Calculated properties

Calculations on gaseous HfF2(NMe2)2 (name: bis(dimethylamido)difluorohafnium) with G0W0@ωB97X-D3(BJ)//ωB97X-D3(BJ) (remark: not checked against measurements) yield a BE of occupied level 13 (levels counted from the highest, degeneracies grouped) of 20.2 eV, a BE of occupied level 14 (levels counted from the highest, degeneracies grouped) of 23.2 eV, a BE of occupied level 15 (levels counted from the highest, degeneracies grouped) of 27.4 eV and a BE of occupied level 16 (levels counted from the highest, degeneracies grouped) of 34.6 eV.

Calculations on gaseous Ir(O)H (name: hydridooxoiridium) with G0W0@ωB97X-D3(BJ)//ωB97X-D3(BJ) (remark: not checked against measurements) yield a BE of occupied level 13 (levels counted from the highest, degeneracies grouped) of 28.4 eV and a BE of occupied level 14 (levels counted from the highest, degeneracies grouped) of 30.0 eV.

With G0W0@ωB97X-D3(BJ)//ωB97X-D3(BJ), we obtain for gaseous ZrCl3(OSiMe3) (name: trichloro(trimethylsiloxo)zirconium) (remark: not checked against measurements) a BE of occupied level 13 (levels counted from the highest, degeneracies grouped) of 17.0 eV, a BE of occupied level 14 (levels counted from the highest, degeneracies grouped) of 22.5 eV, a BE of occupied level 15 (levels counted from the highest, degeneracies grouped) of 23.4 eV, a BE of occupied level 16 (levels counted from the highest, degeneracies grouped) of 24.4 eV, a BE of occupied level 17 (levels counted from the highest, degeneracies grouped) of 29.6 eV and a BE of occupied level 18 (levels counted from the highest, degeneracies grouped) of 38.5 eV.

Calculations on gaseous AuCl(PF3) (name: chloro(trifluorophosphine)gold) with G0W0@ωB97X-D3(BJ)//ωB97X-D3(BJ) (remark: not checked against measurements) yield a BE of occupied level 13 (levels counted from the highest, degeneracies grouped) of 24.0 eV and a BE of occupied level 14 (levels counted from the highest, degeneracies grouped) of 39.8 eV.

With G0W0@ωB97X-D3(BJ)//ωB97X-D3(BJ), we obtain for gaseous SiCpF2 (name: (cyclopentadienyl)difluorosilicon) (remark: not checked against measurements) a BE of occupied level 13 (levels counted from the highest, degeneracies grouped) of 16.5 eV, a BE of occupied level 14 (levels counted from the highest, degeneracies grouped) of 17.3 eV, a BE of occupied level 15 (levels counted from the highest, degeneracies grouped) of 17.7 eV, a BE of occupied level 16 (levels counted from the highest, degeneracies grouped) of 17.7 eV, a BE of occupied level 17 (levels counted from the highest, degeneracies grouped) of 18.3 eV and a BE of occupied level 18 (levels counted from the highest, degeneracies grouped) of 18.5 eV.